## vitreous As2Se3, reaction As-Se + HF → As-F + H-Se of one molecule with one As-Se bond, transition state for attack on a representative 2.4 Å As–Se bond, attacked As coordinated by 3 Se, leaving Se by 2 As at 100° to that bond
r2SCAN+rVV10 results
remark: a learned potential made the glass; the highest of 2 saddles
imaginary vibrational frequency with the remaining glass atoms frozen: 87 cm⁻¹
As–Se distance for the scissile bond (attacked to departing atom): 3.23 angstrom
distance between the attacked As and the F of the molecule: 1.82 angstrom
distance between the attacking molecule's fluorine and the transferring hydrogen: 2.27 angstrom
d(Se_leaving–H_transferred): 1.48 angstrom

## amorphous Si40O70 cell representing SiOₓ at x = 1.75, reaction Si-O + H2 → Si-H + H-O of one molecule with one Si-O bond, at one 1.65 Å bond picked for a low transition state, with the attacked Si bonded to 2 O and 2 Si, and the leaving O to 2 Si at an angle of 146° to the bond, at the transition state
r2SCAN+rVV10 results
remark: the glass is a bond-switching model
imaginary vibrational frequency with the remaining glass atoms frozen: 969 cm⁻¹
Si–O distance for the scissile bond (attacked to departing atom): 1.87 angstrom
r(Si_attacked–H_mol) for the molecule's attacking atom: 1.73 angstrom
H(attacking)–H(transferred) distance: 1.19 angstrom
d(O_leaving–H_transferred): 1.10 angstrom